Simulation summary

Compound; Space group; System; Functional; Remark; Result
V6Cr2Mo3In; Immm; -; DFT-HSE06; -; formation energy 0.1 eV per atom
PdAuSn6Sb2; C2; (100) surface, 11.6 Å film; DFT (LDA); doubtful: the cells may differ in a second way, such as a distortion that only some of them made, so their differences needn't come from the stated change; work function 4.4 eV
MnCo4In; F-43m; -; DFT (LDA); -; "density of states within about 0.4 eV of the Fermi level 1.141 states/eV per atom; spin polarisation near the Fermi level -60.94 %; largest spin moment on one atom 3.717 μB"
MgY4Ga3; P4/mmm; neutral Y-on-Ga antisite (site 1 of 3), 32-atom cell; r2SCAN-L; -; density of states within about 0.4 eV of the Fermi level 0.795 states/eV per atom
Mn2TiS4; C2/m; (010) surface, film 8.2 angstroms in thickness; BEEF-vdW; -; work function 5.2 eV
OsBr4; Cmmm; -; DFT (LDA); -; largest spin moment on one atom 1.010 μB
CaMnCl6; C2; -; r2SCAN+rVV10; doubtful; hole mass (harmonic mean over directions) 2.705 m_e
Ni2Ag2Cu2Al9; P3m1; -; DFT-PBEsol; -; density of states within about 0.4 eV of the Fermi level 0.236 states/eV per atom